{"compound": "SnSi₃O₈", "space_group": "C2", "system": "neutral Va_O defect (site 4 of 4), 24-atom cell", "method": "GGA-PBEsol", "largest shift of a host atom [Å]": 0.458}
{"compound": "Se", "space_group": "P3₁21", "system": "neutral Hᵢ defect, 27-atom cell", "method": "GGA-PBEsol", "largest shift of a host atom [Å]": 0.391}
{"compound": "MnSe", "space_group": "C2/m", "system": "neutral N interstitial, under +2% of biaxial strain in the (11-20) plane, 36-atom cell", "method": "GGA-PBEsol", "largest shift of a host atom [Å]": 0.865}
{"compound": "Ir4ZnAlB4", "space_group": "C2/m", "system": "neutral H interstitial, 30-atom cell", "method": "GGA-PBEsol", "largest shift of a host atom [Å]": 0.175}
{"compound": "Ta2NbC3", "space_group": "I4/mmm", "system": "neutral O interstitial, 30-atom cell", "method": "GGA-PBEsol", "largest shift of a host atom [Å]": 0.319}
{"compound": "hcp Ru", "system": "neutral Bᵢ defect, 36-atom cell", "method": "GGA-PBEsol", "largest shift of a host atom [Å]": 0.120}
{"compound": "TiS2", "space_group": "I41/amd", "system": "neutral S interstitial, 24-atom cell", "method": "GGA-PBEsol", "largest shift of a host atom [Å]": 1.089}
{"compound": "Al₂O₃", "space_group": "R-3", "system": "neutral Hᵢ defect, 70-atom cell", "method": "GGA-PBEsol", "largest shift of a host atom [Å]": 0.338}
{"compound": "TaZrB₄", "space_group": "P6/mmm", "system": "neutral Oᵢ defect, 24-atom cell", "method": "GGA-PBEsol", "largest shift of a host atom [Å]": 0.220}
{"compound": "rutile-type SiO₂", "system": "neutral Oᵢ defect, 24-atom cell", "method": "GGA-PBE", "largest shift of a host atom [Å]": 0.579}
{"compound": "Al₇As₄Sb₃", "space_group": "R3m", "system": "neutral Asᵢ defect, 42-atom cell", "method": "GGA-PBEsol", "largest shift of a host atom [Å]": 1.151}
{"compound": "alpha-InCuSe₂", "system": "neutral Cuᵢ defect, 32-atom cell", "method": "GGA-PBE", "largest shift of a host atom [Å]": 0.235}
{"compound": "MoVS4", "space_group": "P-6m2", "system": "neutral H interstitial, 24-atom cell", "method": "PBE+D3(BJ)", "largest shift of a host atom [Å]": 0.209}
{"compound": "TeSe", "space_group": "P2", "system": "neutral Cuᵢ defect, 24-atom cell", "method": "r2SCAN+D3(BJ)", "largest shift of a host atom [Å]": 0.396}
{"compound": "CaS", "space_group": "R-3m", "system": "neutral Caᵢ defect, under +1.2% of biaxial strain in the (111) plane, 32-atom cell", "method": "GGA-PBE", "largest shift of a host atom [Å]": 0.456}
{"compound": "NiO", "space_group": "R-3m", "system": "neutral Liᵢ defect, 28-atom cell", "method": "GGA-PBE", "largest shift of a host atom [Å]": 0.282}
{"compound": "MnGeO₃", "space_group": "R3c", "system": "neutral Oᵢ defect, 40-atom cell", "method": "GGA-PBE", "largest shift of a host atom [Å]": 0.583}
{"compound": "Zn₅MgO₆", "space_group": "P3m1", "system": "neutral Znᵢ defect, 36-atom cell", "method": "GGA-PBE", "largest shift of a host atom [Å]": 0.719}
{"compound": "NiPtCo₂", "space_group": "Pmmm", "system": "neutral Hᵢ defect, 32-atom cell", "method": "GGA-PBEsol", "largest shift of a host atom [Å]": 0.056}
{"compound": "Ag₂La", "space_group": "Fd-3m", "system": "neutral Agᵢ defect, 24-atom cell", "method": "GGA-PBEsol", "largest shift of a host atom [Å]": 0.956}
{"compound": "PbRe2O6", "space_group": "R-3m", "system": "neutral O interstitial, 27-atom cell", "method": "GGA-PBE", "largest shift of a host atom [Å]": 0.596}
{"compound": "Cd₃SSeTe", "space_group": "P3m1", "system": "neutral Arᵢ defect, 24-atom cell", "method": "r²SCAN", "largest shift of a host atom [Å]": 0.192}
{"compound": "TiZrHfGeO₈", "space_group": "I-4", "system": "neutral Fᵢ defect, 24-atom cell", "method": "GGA-PBEsol", "largest shift of a host atom [Å]": 0.520}
{"compound": "Ni₆CoMn", "space_group": "P4/mmm", "system": "neutral Nᵢ defect, 32-atom cell", "method": "GGA-PBEsol", "largest shift of a host atom [Å]": 0.098}
{"compound": "Nb₅Te₄", "space_group": "I4/m", "system": "neutral Nbᵢ defect, 27-atom cell", "method": "GGA-PBEsol", "largest shift of a host atom [Å]": 0.328}
{"compound": "Na2Ti2Sb2O", "space_group": "I4/mmm", "system": "neutral Sb interstitial, 35-atom cell", "method": "GGA-PBEsol", "largest shift of a host atom [Å]": 0.786}
{"compound": "fcc Ni", "system": "neutral Oᵢ defect, 27-atom cell", "method": "GGA-PBE", "largest shift of a host atom [Å]": 0.133}
{"compound": "Zn₂SSe", "space_group": "P-4m2", "system": "neutral Znᵢ defect, 32-atom cell", "method": "GGA-PBE", "largest shift of a host atom [Å]": 0.121}
{"compound": "Au5Sb", "space_group": "R32", "system": "neutral N interstitial, 24-atom cell", "method": "GGA-PBEsol", "largest shift of a host atom [Å]": 0.359}
{"compound": "SiGe", "space_group": "Pmma", "system": "neutral Siᵢ defect, 32-atom cell", "method": "GGA-PBE", "largest shift of a host atom [Å]": 0.116}
{"compound": "L12 Ir₃Ta", "system": "neutral Cᵢ defect, 32-atom cell", "method": "r²SCAN", "largest shift of a host atom [Å]": 0.068}
{"compound": "InPS₄", "space_group": "I-4", "system": "neutral Sᵢ defect, 30-atom cell", "method": "DFT-LDA", "largest shift of a host atom [Å]": 0.562}